Within r2SCAN+rVV10, an upper bound, K2CdSiS4 [C2, no. 5] is found to have a potential well depth ΔE of the polar state of 0.1 meV per atom and a polarisation switching energy barrier Eb of 0.1 meV per atom. Within r2SCAN, an upper bound, α-beryllium oxide is found to have a potential well depth ΔE of the polar state of 132.4 meV per atom and a polarisation switching energy barrier Eb of 155.6 meV per atom. Within r2SCAN+rVV10, Rb3(OH)3·2H2O [Pm, no. 6] is found to have a potential well depth ΔE of the polar state of 91.4 meV per atom and a polarisation switching energy barrier Eb of 91.4 meV per atom.